Calculated properties

[r²SCAN on r²SCAN+rVV10 geometries] Na2Si2O5 (amorphous), reaction Na-O + NH3 → Na-NH2 + H-O of one molecule with one Na-O bond, one 2.27 Å bond, chosen for its low-lying saddle point, between the attacked Na (bonded to 4 O) and the leaving O (bonded to 1 Si and 3 Na, at 88°, 120° and 139° to the bond) (remark: barely checked against measurements; a learned potential made the glass; other bonds change too; probably about 0.2 eV too low, to judge by coupled cluster on molecules; the search is unsure in glasses with a metal; includes a lasting rearrangement of the glass; a higher saddle may lie on the way): transition-state energy (relative to the free gas and the empty glass) = 0.59 eV